DFT results

In4SbAs3 (P-43m); GGA-PBEsol; energy relative to the composition-weighted average of InSb and InAs in their F-43m forms 17.14 meV per atom
In<sub>2</sub>SbAs (P-4m2, tetragonal); GGA-PBEsol; energy relative to the composition-weighted average of InSb and InAs in their F-43m forms 21.21 meV per atom